## CdNaRbF6 (P312, no. 149)
DFT (LDA) results
remark: doubtful: it relaxed to a cell whose proportions differ from the given one's by over 8%
compression modulus: 30 GPa

## NiPtRu2 (Cmmm, no. 65)
DFT (PBEsol) results
remark: without LO-TO splitting
maximum zone-center phonon frequency (no LO-TO splitting): 255 cm⁻¹

## NiAs-type TiAs, at 2 GPa
DFT (PBEsol) results
ρ(300 K): 36.9 uOhm cm

## ZrP2 (P6/mmm), on the lattice of ZrGa2
CHGNet 0.3.0 (machine-learned potential) results
remark: doubtful: it relaxed to a cell whose proportions differ from the given one's by over 8%; without LO-TO splitting
maximum zone-center phonon frequency (no LO-TO splitting): 163 cm⁻¹

## Mg2ZrN2 (P-3m1)
HISS results
calculated band gap: 0.00 eV

## Al3Fe2Mn (Cmmm, no. 65)
DFT (PBEsol) results
compression modulus: 145 GPa

## AuK4I2Cl (P2/m, no. 10)
MACE-MPA-0+D3(BJ) (machine-learned potential) results
remark: without LO-TO splitting
maximum zone-center phonon frequency (no LO-TO splitting): 143 cm⁻¹

## WGe (P2_13, no. 198), [111] axis strained uniaxially by -1.5%
MS-B86bl results
DOS near EF (about ±0.2 eV): 0.598 states/eV per atom

## LiYO2 (P6_3/mmc, no. 194)
DFT (PBEsol) results
remark: without LO-TO splitting
maximum zone-center phonon frequency (no LO-TO splitting): 891 cm⁻¹

## ordered Mg0.8Hg0.2Te (R3m, no. 160)
hybrid DFT (HSE06) results
electron effective mass m*: 0.14 m_e

## HgK2Rb2P2 (R-3m, no. 166)
HLE17 results
calculated minimum direct band gap: 1.764 eV

## PdO2F (C222_1, no. 20)
PET-OMat-S (machine-learned potential) results
compression modulus: 40 GPa

## Li2O (Pnma, no. 62), [010] axis strained uniaxially by -0.5%
DFT (PBEsol) results
strain energy per atom: 0.092 meV/atom
uniaxial stress (tension positive): -0.782 GPa

## AlAgLa4 (P4/mmm, no. 123)
optB88-vdW results
DOS near EF (about ±0.4 eV): 1.250 states/eV per atom

## Ba6Se3TeS2 (C2/m, no. 12)
DFT (PBEsol) results
E_form: -2.03 eV/atom

## PCl3 (P6_3, no. 173), at 1 GPa
PET-MAD-S 1.6+D3(BJ) (machine-learned potential) results
min. optical phonon freq. at Γ (imag. as negative): 58.98 cm⁻¹

## Zr4CN3 (Pmmm)
DFT (PBEsol) results
remark: without LO-TO splitting
maximum zone-center phonon frequency (no LO-TO splitting): 582 cm⁻¹

## Ta2NbOs3Rh6 (C2/m)
PET-OMAD-S (machine-learned potential) results
compression modulus: 281 GPa

## ZrAg3NaS4 (P-43m, no. 215)
MACE-MPA-0 (machine-learned potential) results
volume: 26.1 Å^3/atom

## Pt3Mo (I4/mmm, no. 139)
EAM (force field) results
volume: 15.4 Å^3/atom

## NiK2Sr2O2S2 (I4/mmm, no. 139)
hybrid DFT (HSE06) results
net magnetization: 0.22 μB per atom

## Sr2Ta2O7 (Cmcm), +1.12% shear strain between [100] and [001]
RS-DDH results
calculated band gap: 5.17 eV
measured: unstrained Sr2Ta2O7 (Cmcm): band gap = 4.5 eV

## ZnCd2MgSe4 (R3m, no. 160)
WC results
volume: 26.6 Å^3/atom

## XeCl2 (I4/mmm, no. 139)
SevenNet-0+D3(BJ) (machine-learned potential) results
remark: doubtful: it relaxed to a cell whose proportions differ from the given one's by over 8%
volume: 42.0 Å^3/atom

## AlPt2Mo4Nb (P-4m2, no. 115), using the NbMo4Pt2Cu cell parameters
DFT (PBEsol) results
DOS near EF (about ±0.2 eV): 0.821 states/eV per atom

## Sc2ZrS4 (Cmmm)
DFT (PBEsol) results
compression modulus: 82 GPa

## Al4Ti2Zr (I4/mmm, no. 139)
PET-OMAD-S (machine-learned potential) results
compression modulus: 101 GPa

## AlGaInYAs4 (Pm, no. 6)
PET-OMAD-S (machine-learned potential) results
remark: without LO-TO splitting
maximum zone-center phonon frequency (no LO-TO splitting): 343 cm⁻¹

## Na3HCl2 (P-3m1, no. 164)
DFT (PBEsol) results
electron effective mass m*: 0.40 m_e

## Sn2Ge4SiC (Fmm2, no. 42), [001] axis strained uniaxially by +1.6%
hybrid DFT (HSE06) results
remark: without LO-TO splitting
maximum zone-center phonon frequency (no LO-TO splitting): 569 cm⁻¹

## Ga2Zn2Ir2TiHf (P-4m2, no. 115)
hybrid DFT (HSE06) results
calculated band gap: 0.25 eV

## CuPd2Mg (P4/mmm, no. 123)
DFT (r2SCAN) results
ρ(300 K): 4.0 uOhm cm